DFT results

- c-CH(O)CHCHCHCH/Ru(10-11): optB88-vdW//rev-vdW-DF2 (remark: the same calculation in rev-vdW-DF2 missed its lab check) energy of formation from H2O(g), CH4(g) and H2(g) 3.87 eV
- MoO2(CH3)Cl(ads) on Mo(110): r²SCAN+rVV10//rev-vdW-DF2 (remark: the same calculation in rev-vdW-DF2 missed its lab check) E_f [Mo(s)/CH4(g)/HCl(g)/H2O(g)/H2(g) references] -3.90 eV